Formula  Symmetry  Functional  Result
ZnNi$_{3}$O$_{4}$  I4/mmm  r2SCAN+U  calculated density 6.83 g/cm3; energy relative to the most stable decomposition products 28 meV atom⁻¹
MoGe$_{3}$P$_{5}$  P$\bar{3}$  r2SCAN+rVV10  calculated density 4.35 g/cm3; energy relative to the most stable decomposition products 95 meV atom⁻¹; cohesive energy E$_{c}$ 4.13 eV atom⁻¹; density of states at the Fermi level 0.08 per eV per atom